Simulation summary

ZrTi2SnS8 (space group P3m1) by r2SCAN-L (remark: doubtful: it includes the strain energy of another functional's geometry) → formation energy -1.3 eV/atom
Mn-Fe-Co compound Mn5Fe2Co3 (space group P4/mmm) by DFT (PBEsol) → formation energy 0.1 eV/atom
Zr-Au-Al compound ZrAuAl (space group Imma) by LAK (remark: doubtful: it includes the strain energy of another functional's geometry) → formation energy -0.5 eV/atom
tin niobium lead oxide (Sn2NbPbO6) (space group P4mm) by DFT (r2SCAN) → formation energy -1.9 eV/atom
barium strontium lead selenide (BaSrPb2Se4) (space group P2/m) by hybrid DFT (HSE06) (remark: doubtful: it includes the strain energy of another functional's geometry) → formation energy -1.4 eV/atom
LiSb3O8 (space group C2/m) by SevenNet-0 (machine-learned potential) → formation energy -1.3 eV/atom
CuGe2P3 (space group Imm2) by hybrid DFT (HSE06) → formation energy -0.1 eV/atom
Mg2HgZn2Se5 (space group I-4m2) by r2SCAN-L (remark: doubtful: it includes the strain energy of another functional's geometry) → formation energy -0.9 eV/atom
CaCo2As2 (space group I4/mmm) by SevenNet-l3i5 (machine-learned potential) → formation energy -0.6 eV/atom
Pd-Cu-Sn compound PdCuSn4 (space group P4/mmm) by PET-OMAD-S (machine-learned potential) → formation energy -0.2 eV/atom
AlCa3FO4 (space group I4/mcm) by SevenNet-l3i5 (machine-learned potential) → formation energy -3.1 eV/atom
potassium sodium silver oxide (KNa2AgO2) (space group I4/mmm) by DFT (r2SCAN) → formation energy -1.1 eV/atom
nickel copper fluoride (NiCuF6) (space group R-3) by r2SCAN-L (remark: doubtful: it includes the strain energy of another functional's geometry) → formation energy -1.7 eV/atom
neptunium nickel silicide (NpNi2Si2) (space group I4/mmm) by DFT (r2SCAN) (remark: doubtful: the cell isn't fully relaxed) → formation energy -0.7 eV/atom
Cs-Rb-Mg-Sn compound CsRb3Mg2Sn2 (space group Pm) by PET-OMAD-S (machine-learned potential) → formation energy -0.2 eV/atom
rubidium potassium zinc selenide (RbKZnSe) (space group F-43m) by hybrid DFT (HSE06) → formation energy -0.6 eV/atom